Simulation summary

We ran the study of a defect (r²SCAN, against HSE06's band edges) on an O-on-Ti antisite defect (OTi) in Pb<sub>4</sub>Zr<sub>3</sub>TiO<sub>12</sub> (I4mm) and found that its ΔH<sub>f</sub> of the defect at E<sub>F</sub> = E<sub>VBM</sub> + E<sub>g</sub>/2 in its most favorable growth limit is 3.27 eV. When Cr on the Al site (CrAl) in zincblende AlP (F-43m) is calculated with the study of a defect (r²SCAN, against HSE06's band edges), the ΔH<sub>f</sub> of the defect at E<sub>F</sub> = E<sub>VBM</sub> + E<sub>g</sub>/2 in its most favorable growth limit is 1.63 eV. When Pd on the Cu site (PdCu) in Cu<sub>3</sub>Ga<sub>3</sub>Te<sub>4</sub>Se<sub>2</sub> (C2) is calculated with the study of a defect (r²SCAN+rVV10, against HSE06's band edges), the ΔH<sub>f</sub> of the defect at E<sub>F</sub> = E<sub>VBM</sub> + E<sub>g</sub>/2 in its most favorable growth limit is 1.07 eV. We ran the study of a defect (r²SCAN, against HSE06's band edges) on W on the Mg site (WMg) in Mg<sub>3</sub>CdS<sub>4</sub> (P-43m) and found that its ΔH<sub>f</sub> of the defect at E<sub>F</sub> = E<sub>VBM</sub> + E<sub>g</sub>/2 in its most favorable growth limit is 2.95 eV. We ran the study of a defect (r²SCAN, against HSE06's band edges) on Li on the Cd site (LiCd) in CdGaON (Pca2<sub>1</sub>) and found that its ΔH<sub>f</sub> of the defect at E<sub>F</sub> = E<sub>VBM</sub> + E<sub>g</sub>/2 in its most favorable growth limit is 2.48 eV. We ran the study of a defect (r²SCAN, against HSE06's band edges) on a Ni interstitial defect (Ni<sub>i</sub>) in SrCa<sub>2</sub>O<sub>3</sub> (P-3m1) and found that its ΔH<sub>f</sub> of the defect at E<sub>F</sub> = E<sub>VBM</sub> + E<sub>g</sub>/2 in its most favorable growth limit is 4.12 eV and its energy to form the interstitial from its elemental reservoir at a mid-gap Fermi level is 4.12 eV. When interstitial Cl in In5SnSb3Te (P1) is calculated with the study of a defect (r²SCAN+rVV10, against HSE06's band edges), the ΔH<sub>f</sub> of the defect at E<sub>F</sub> = E<sub>VBM</sub> + E<sub>g</sub>/2 in its most favorable growth limit is 1.31 eV and the energy to form the interstitial from its elemental reservoir at a mid-gap Fermi level is -0.71 eV. We ran the study of a defect (r²SCAN+rVV10, against HSE06's band edges, with one trapped carrier's self-interaction removed) on a Mg interstitial defect (Mg<sub>i</sub>) in W<sub>2</sub>NCl<sub>9</sub> (P2<sub>1</sub>/c) and found that its ΔH<sub>f</sub> of the defect at E<sub>F</sub> = E<sub>VBM</sub> + E<sub>g</sub>/2 in its most favorable growth limit is -0.40 eV and its energy to form the interstitial from its elemental reservoir at a mid-gap Fermi level is -5.20 eV. We ran the study of a defect (r²SCAN, against HSE06's band edges) on interstitial Co in LaAl3O6 (C2/c) and found that its ΔH<sub>f</sub> of the defect at E<sub>F</sub> = E<sub>VBM</sub> + E<sub>g</sub>/2 in its most favorable growth limit is 1.82 eV and its energy to form the interstitial from its elemental reservoir at a mid-gap Fermi level is 1.82 eV. When K on the Ca site (KCa) in CaSiP<sub>2</sub> (P4<sub>1</sub>2<sub>1</sub>2) is calculated with the study of a defect (r²SCAN, against HSE06's band edges), the ΔH<sub>f</sub> of the defect at E<sub>F</sub> = E<sub>VBM</sub> + E<sub>g</sub>/2 in its most favorable growth limit is 0.88 eV. We ran the study of a defect (r²SCAN+rVV10, against HSE06's band edges) on Fe on the As site (FeAs) in As<sub>2</sub>Te<sub>2</sub>Se (R-3m) and found that its ΔH<sub>f</sub> of the defect at E<sub>F</sub> = E<sub>VBM</sub> + E<sub>g</sub>/2 in its most favorable growth limit is 0.47 eV. We ran the study of a defect (r²SCAN, against HSE06's band edges) on Ta on the Bi site (TaBi) in BiNbO<sub>4</sub> (P-1) and found that its ΔH<sub>f</sub> of the defect at E<sub>F</sub> = E<sub>VBM</sub> + E<sub>g</sub>/2 in its most favorable growth limit is -0.02 eV.